MoP5O15 (space group P21/m, #11) by r²SCAN+U+rVV10 → enthalpy of formation -2.11 eV/atom
ordered Mg0.5Zn0.5Te (space group I-42d, #122) by r²SCAN + SOC → r²SCAN bandgap including SOC 2.23 eV
CaHfSe3 (space group P63/mmc, #194) by r²SCAN+rVV10 → V_zz at the Ca nucleus 1.35 ×10²¹ V/m², quadrupole asymmetry parameter for calcium 0.00, Ca quadrupolar coupling constant C_Q (absolute value) 1.34 MHz, highest Ca NQR frequency 0.286 MHz, V_zz at the Hf nucleus -14.5 ×10²¹ V/m², quadrupole asymmetry parameter for hafnium 0.00
NaCaRh4Ge4 (space group P4/mmm, #123) by r²SCAN → λ at the reflectance dip 410 nm, reflectivity at the dip 37 %
Na2PbV2O7 (space group R32, #155) by r²SCAN → nearest-neighbour bond length d(V–O) 1.69 Å, nearest-neighbour bond length d(Na–O) 2.25 Å, nearest-neighbour bond length d(Pb–O) 2.52 Å
InGa2As3 (space group Cc, #9) by r²SCAN+rVV10 → As 4s electron count per atom (filled states) 1.5, barycentre of the filled part of the As 4s band referenced to the valence band edge E_v -10.90 eV, As 4p electron count per atom (filled states) 3.7, barycentre of the filled part of the As 4p band referenced to the valence band edge E_v -2.91 eV
NbPd2Au (space group Pm) by r²SCAN → free-carrier plasma frequency 3.97 eV, root mean square (RMS) electron velocity on the Fermi surface 4.07 ×10⁵ m/s, ρ_0 × λ 14.1 ×10⁻¹⁶ Ω m², minimum plasma frequency 2.68 eV, plasma frequency along the direction where it is highest 5.73 eV, ρ × λ (best axis) 6.88 ×10⁻¹⁶ Ω m²
MgNi2As (space group Cmcm, #63) by r²SCAN → R(450 nm) 42 %, R(550 nm) 46 %, R(633 nm) 56 %, R(650 nm) 57 %